Computed values

Mn8Ca3SrO16 in P1 | r2SCAN+U | formation energy: -2.42 eV/atom
LiP3H2 in P2_1/c | DFT-r2SCAN | formation energy: -0.21 eV/atom
HgNa4Te2 in P4/mmm | r2SCAN+rVV10 | formation energy: -0.90 eV/atom
rhombohedral dysprosium oxyfluoride | DFT-r2SCAN | formation energy: -4.26 eV/atom
Mo3NbB5 in Cmcm | DFT-r2SCAN | formation energy: -0.60 eV/atom
ThSiC2 in P2_1/c | DFT-r2SCAN | formation energy: -0.08 eV/atom
Bi2Sr5Te2 in R3 | r2SCAN+rVV10 | formation energy: -1.51 eV/atom
Co8IrPt23 in P4/mmm | DFT-r2SCAN | formation energy: -0.09 eV/atom
KAlW2O8 in P-3m1 | DFT-r2SCAN | formation energy: -2.55 eV/atom
Ti5C4N in I4/m | DFT-r2SCAN | formation energy: -1.21 eV/atom
hafnium ditelluride in P6_3mc | r2SCAN+D4 | formation energy: -0.98 eV/atom
La2Ir2In in P4/mbm | DFT-r2SCAN | formation energy: -0.71 eV/atom
Cu5KS3 in C2/c | DFT-r2SCAN | formation energy: -0.44 eV/atom
Ta7Ni3O20 in Cmm2 | DFT-r2SCAN | formation energy: -2.67 eV/atom
Sm5Ag8In3 in Pm-3m | DFT-r2SCAN | formation energy: -0.32 eV/atom
MnMo2Ti2 in R-3m | DFT-r2SCAN | formation energy: -0.09 eV/atom
ScBiO4 in P4/m | DFT-HSE06 | formation energy: -1.89 eV/atom
In2YBa2O3 in P4/nmm | DFT-r2SCAN | formation energy: -2.39 eV/atom
SnZrSeS2 in Pnma | r2SCAN+rVV10 | formation energy: -1.25 eV/atom
GaBe8Zn3Te12 in P1, without spin polarization | r2SCANh | formation energy: -0.47 eV/atom
AlCoO2 in R-3m | DFT-r2SCAN | formation energy: -2.17 eV/atom
BiW5Ti2K in P4/nmm | r2SCAN+rVV10 | formation energy: -0.10 eV/atom
CdMg3Ca2P4 in P-3m1 | DFT-r2SCAN | formation energy: -1.04 eV/atom
LiCu3SiTe4 in P-43m | DFT-PBEsol | formation energy: -0.11 eV/atom